Q: What does ωB97M-V/C-PCM//B3LYP-D4 give for the aqueous reaction H3PO4 + Zr(OH)3(OZr(OH)3) → Zr(OH)3(OP(O)(OH)2) + Zr(OH)4 (undissociated molecules at 1 mol/L in pure water, no explicit solvent) (remark: checked against only a few measurements)?
A: The G(products) − G(reactants) at 25 °C is -10.2 kJ/mol.

Q: What does RPBE//rev-vdW-DF2 give for the surface dissociation step CH3CH* + * → CH3C* + H* on Co/Si-terminated CoSi2(110) (remark: not checked against measurements)?
A: The energy change of the surface reaction, each species adsorbed on its own is 0.40 eV.

Q: What does transition-state theory on r2SCAN+rVV10 give for the reaction Mo(MeCp)(CO)2(NO) → Mo(MeCp)(CO)2* + NO* (Mo(MeCp)(CO)2(NO) = dicarbonyl(methylcyclopentadienyl)(nitrosyl)molybdenum) on clean TiN (100) facet (1.16 nm² cell, gas at 10 Pa) (remark: this method missed its lab check on sticking probabilities; a structure isn't fully relaxed; the product can fall back, so it assumes a further step that takes 1 s; with estimated vibrations)?
A: The log10(net TOF / s⁻¹) at 150 °C, without competing reactions is -11.0, the log10(net TOF / s⁻¹) at 250 °C, without competing reactions is -8.8, the log10(net TOF / s⁻¹) at 350 °C, without competing reactions is -7.3 and the log10(net TOF / s⁻¹) at 450 °C, without competing reactions is -6.3.

Task: estimate the RPBE + Boltzmann transport with electron-phonon scattering result for ScAg2 (I4/mmm, tetragonal) (remark: the same calculation in r2SCAN missed its lab check on Hall coefficients for a constant mean free path).
Answer: ordinary low-field Hall coefficient RH for B ∥ a at 295 K (negative for electrons) -2.66 ×10⁻¹⁰ m³/C, ordinary weak-field Hall coefficient at 295 K with the field along the c axis (negative for electron-like carriers) 1.48 ×10⁻¹⁰ m³/C, ordinary Hall effect (OHE) coefficient averaged over orientations at 295 K (weak field, negative for electrons) -1.28 ×10⁻¹⁰ m³/C and Hall mobility μH limited by electron-phonon scattering (T = 295 K, from orientationally averaged quantities) 13 cm²/(V s)

Task: estimate the r2SCAN+rVV10 result for a bilayer of α-In2Se3-type Ga2S3 (fourfold side up) on α-In2Se3-type Ga2S3 (fourfold side down) sliding from AbBcA BaCcB to AbBcA CbAaC stacking (sites lettered from the bottom, anions in capitals) (remark: not checked against measurements; the shear stress is rough).
Answer: maximum shear stress along the interlayer sliding path 319 MPa

Q: What does r²SCAN give for a pair made of a phosphorus dopant on a carbon site and interstitial hydrogen (P_{C}–H_{i}) in 4H-carborundum (in its lowest form at each charge) (remark: the pair may not be bound; not checked against measurements)?
A: The (+2/0) CTL above the VBM is 0.72 eV, the pressure derivative of the (+2/0) level position above the valence-band maximum is -6 meV/GPa and the pressure coefficient of the energy separation from the (+2/0) level up to the CBM is 9 meV/GPa.

Task: estimate the r²SCAN result for Ag at the Cu/rock-salt TaN coincidence interface (Cu(111) ∥ TaN(111), Ta-terminated) (most stable site, one solute atom per 0.72 nm², matched at 13:9 surface cells, rotated by 13.9°, TaN strained by -2.3% and -2.3%) (remark: an idealized interface, with no sites tried inside the TaN; the partner has distorted).
Answer: shortest Ag-Cu distance from the solute 2.53 angstrom, Bader charge of the Ag solute -0.18 e and Voronoi polyhedral volume of the Ag solute atom 12.7 Å3

Task: estimate the r²SCAN result for Sc on Ga's site next to a vacancy of N in wurtzite GaN (P63mc) (net spin 0 μB at charge +3 and 1 μB at charge +2, in a metastable form at charge +2) (remark: the pair isn't bound at some charges; one charge would lose its carrier to a band; such energies were too low in their lab check).
Answer: vertical emission energy for radiative electron capture at charge state +3 1.51 eV and vertical optical ionization energy, hole to the valence band, initial charge state +3 0.86 eV

Task: estimate the binary-encounter-Bethe (BEB) theory on Hartree-Fock orbitals with an ωB97M-V threshold result for gaseous TiO (name: titanium monoxide) (remark: not checked against measurements; Hartree-Fock's electronic state may differ from DFT's).
Answer: total electron-impact ionization cross section at 8 eV 0.347 Å², total electron-impact ionization cross section at 10 eV 0.892 Å², total electron-impact ionization cross section at 12 eV 1.33 Å², total electron-impact ionization cross section at 15 eV 2.27 Å², total electron-impact ionization cross section at 20 eV 3.50 Å² and total electron-impact ionization cross section at 30 eV 4.80 Å²

Task: estimate the HSE06-D3(BJ)//r2SCAN+rVV10 result for the reaction O-H* + Ru(EtCp)2 → O-Ru(EtCp)* + EtCpH (Ru(EtCp)2 = bis(ethylcyclopentadienyl)ruthenium) at a full inhibitor layer of butylphosphonic acid (bound by BuPO3H2 + OH* → PC4H10O3* + H2O; 3.4 per nm²) on amorphous SiO2 with 4.1 OH/nm² (1.45 nm² cell) (remark: not checked against measurements; from a constrained structure, not a true saddle; one patch of a glass that a learned potential made; the slab has a lower form).
Answer: ΔE‡ relative to the separated reactants 7.24 eV and activation barrier relative to the adsorbed state 8.10 eV

Task: estimate the transition-state theory on r2SCAN+rVV10 result for the reaction Cl* + AsH3 → AsH2* + HCl on dimerized (100) face of Si0.5Ge0.5 (2×1 reconstruction, every dimer atom singly Cl-terminated) (1.22 nm² cell, gas at 10 Pa) (remark: this method missed its lab check on sticking probabilities; one random arrangement of the alloy).
Answer: log10(net TOF / s⁻¹) at 150 °C, without competing reactions -9.3, log10(net TOF / s⁻¹) at 250 °C, without competing reactions -7.3, log10(net TOF / s⁻¹) at 350 °C, without competing reactions -5.9 and log10(net TOF / s⁻¹) at 450 °C, without competing reactions -4.9

Q: What does r2SCAN+rVV10 give for F2 adsorbed on freestanding graphene (coverage 0.77 per nm², intact) (remark: at best metastable, as a reacted form is lower in r2SCAN+rVV10)?
A: The shortest nonbonded distance from F of the adsorbed species to C of the substrate surface is 2.35 angstrom and the largest F-F bond length change upon adsorption is 0.176 angstrom.